Formula  Space group  System  Functional  Median group speed of heat-carrying modes in the direction of best heat conduction [km s⁻¹]  κ-weighted median phonon lifetime for transport along the most conductive direction [ps]
MnNb₂S₆  C2/m  temp. 600 K  r2SCAN+rVV10  2.8  7.2